Computed values

Calculations on an O atom (neighbours In at 2.10 Å (which has 5 O), In at 2.13 Å (5 O), In at 2.18 Å (6 O); 2.51 Å from the defect) at interstitial H (charge -1; as H on metal; nearest metals Zn at 1.7 Å, Zn at 1.7 Å, Ga at 2.2 Å, In at 2.8 Å and In at 3.0 Å) in amorphous InGaZnO4 with HSE06 ΔSCF on r2SCAN geometries (remark: not checked against measurements; a learned potential made the glass; usually not the lowest form at this charge; without the cell's charged background, about 0.2 eV higher per unit of positive charge) yield a ΔBE(O 1s) relative to the O mean in the defect-free film of -1.24 eV.